Computed values

* AlH3Cl* → AlH2Cl* + H* on Al/Ru-terminated RuAl(110): rev-vdW-DF2 TS Al···H distance (bond cleavage) 2.46 Å, magnitude of the imaginary frequency at the transition state in the rigid-slab approximation 305 cm-1, q_Bader(ads) at the TS -0.07 e
* Pd at the (11-21)[1-100] symmetric tilt grain boundary in hcp Ru, one solute atom per 0.84 nm²: r2SCAN (remark: not checked against measurements; the host has moments that may be an artifact) segregation energy to the free surface, referenced to a substitutional solute in bulk Ru, without solute migration to another surface site after cleavage (negative favours segregation) -1.39 eV
* amorphous phase of GeO2, reaction Ge-O + CH3OH → Ge-OCH3 + H-O of one molecule with one Ge-O bond, typical-bond average, N = 3: PBE0-D3(BJ) on r2SCAN+rVV10 geometries (remark: barely checked against measurements; a learned potential made the glass; probably about 0.2 eV too low, to judge by coupled cluster on molecules; at some sites the attacked bond doesn't fully break; at some sites a higher saddle may lie on the way; at some sites it includes the molecule's move from another atom, where it may react more easily) barrier height from the molecule's lowest-energy configuration adjacent to the bond 1.34 eV
* a-InGaZnO (In:Ga:Zn = 1:3:2), O atom (bonded to 1 In, 1 Ga and 2 Zn; 3.75 Å from the defect) at interstitial H (charge +1; as a hydroxyl; nearest metals Ga at 2.3 Å, Ga at 2.4 Å, Zn at 2.5 Å, Zn at 2.9 Å and Ga at 3.1 Å): r2SCAN (remark: not checked against measurements; a learned potential made the glass; includes a lasting rearrangement of the glass; without the cell's charged background, about 0.2 eV higher per unit of positive charge; with the core hole its sign may differ) initial-state contribution to the O 1s binding energy shift from the average over O atoms in the defect-free film 0.36 eV, ΔEB(O 1s, initial state) with respect to the same site in the defect-free cell 0.02 eV